DFT (r2SCAN) gives an O atom (bonded to 2 In and 1 Zn; 3.22 Å from the defect) at an O vacancy holding one H (charge +1; as H on metal; the missing O was bonded to 2 In and 1 Ga; nearest metals Ga at 1.8 Å, In at 2.2 Å, In at 3.0 Å, Ga at 3.7 Å and Ga at 3.7 Å) in amorphous form of InGaZnO₄ (remark: such values missed their lab check; a learned potential made the glass) a C_Q(¹⁷O) of 4.94 MHz and a ηQ of 0.30.